DFT results

Within hybrid DFT (HSE06), cuprite cuprous oxide is found to have a computed width of the largest electronic gap close to EF of 1.960 eV and a computed gap between the highest occupied and lowest unoccupied levels of 1.960 eV. As measured, it has a band gap of 2.1 eV (direct). Within DFT (r2SCAN), the (010) face of durangite (NaAlAsO4F) (8.5 Å thin film) is found to have a valence band maximum below the vacuum level of 4.54 eV. Cr3Pd intermetallic [Pm-3n] was studied in DFT-LDA (remark: doubtful: it includes the strain energy of another functional's geometry), where its enthalpy of formation equals 0.20 eV per atom. Within DFT (PBEsol), Cl at the F position (Cl_F) (site 3 of 3) in palladium indium fluoride Pd2InF8 [C2/m] (1 in every 24 substituted) is found to have an energy of substitution of 1.54 eV. A neutral vacancy on the Zn sublattice (V_Zn) (site 2 of 3) in magnesium zinc oxide MgZn7O8 [I-42m] (supercell size: 32 atoms) was studied in DFT (r2SCAN), where its total spin moment per cell equals 2 Bohr magnetons and its largest single-site spin moment (m_max) equals 0.403 Bohr magnetons. BaCa2Zn2Ga2 intermetallic [R-3m] was studied in EV93, where its electronic density of states near the Fermi level (within about 0.4 eV) equals 0.503 states/eV per atom. Within DFT (r2SCAN), a neutral Ga vacancy (next to 7 Ga, 6 Ni and 1 Sc) in ScNi5Ga7 [C2] (26-atom cell) (remark: doubtful: the average over energy may be far from the value at the Fermi level itself, and can even change the other way) is found to have an electronic density of states near the Fermi level (within about 0.4 eV) of 0.431 states/eV per atom. The (110) face of TiMo8 intermetallic [I4/mmm] (13.3 Å thin film) was studied in HISS, where its vacuum work function equals 4.68 eV.